First-principles data

When the gas-phase dissociative electron attachment e⁻ + VCl3(OSiMe3) → VCl2(OSiMe3) + Cl⁻ is calculated with ωB97M-V//ωB97X-D3(BJ) (remark: not checked against measurements), the 0 K thermochemical limit for the reaction is -0.59 eV.

We ran PBE0-D3(BJ)//ωB97X-D3(BJ) on the gas-phase ion-pair formation e⁻ + Hf(NMe2)3(O2CH) → Hf(NMe2)2(O2CH)⁺ + NMe2⁻ + e⁻ (remark: not checked against measurements) and found that its 0 K thermochemical limit for the reaction is 8.70 eV.

When the gas-phase ion-pair formation e⁻ + Ti(OMe)4(OMe2) → Ti(OMe)3(OMe2)⁺ + OCH3⁻ + e⁻ is calculated with B2GP-PLYP-D3(BJ)//ωB97X-D3(BJ) (remark: not checked against measurements), the 0 K thermochemical limit for the reaction is 7.25 eV.

When the gas-phase dissociative electron attachment e⁻ + Hdmamp → (CH3)2NCHC(CH3)2OH⁻ + H (parent molecule: 1-dimethylamino-2-methyl-2-propanol) is calculated with CCSD(T)//ωB97X-D3(BJ) (remark: not checked against measurements), the 0 K thermochemical limit for the reaction is 3.65 eV.